Simulation summary

In2CaP2 (space group R-3m) / r²SCAN and r²SCAN+rVV10 / highest polar longitudinal frequency: 334 cm-1
RuOCl2 (space group Immm) / r²SCAN+rVV10 and HSE06 / highest polar longitudinal frequency: 964 cm-1
InNb3(PO4)6 (space group R3) / r2SCAN / highest polar longitudinal frequency: 1288 cm-1
cadmium diarsenide (space group I4_122) / r²SCAN and r²SCAN+rVV10 / highest polar longitudinal frequency: 246 cm-1
Pb3FeF9·H2O (space group P-1) / r²SCAN+U and HSE06 / highest polar longitudinal frequency: 3612 cm-1
Ga2Sr3N4 (space group Pnna) / r2SCAN / highest polar longitudinal frequency: 647 cm-1
TiV2O7 (space group Pa-3) / r2SCAN / highest polar longitudinal frequency: 1029 cm-1
Ni4MgO8 (space group R-3m) / r²SCAN+U and HSE06 / highest polar longitudinal frequency: 684 cm-1
SnS2 (space group R-3m) / r²SCAN and r²SCAN+rVV10 / highest polar longitudinal frequency: 362 cm-1
TcKCl3 (space group C2/c) / r²SCAN and r²SCAN+rVV10 / highest polar longitudinal frequency: 401 cm-1
C4H8Cl2GeO2 (space group C2/c) / r²SCAN and r²SCAN+rVV10 / highest polar longitudinal frequency: 3120 cm-1
Cu2Mn3O8 (space group C2/m) / r²SCAN+U and HSE06 / highest polar longitudinal frequency: 717 cm-1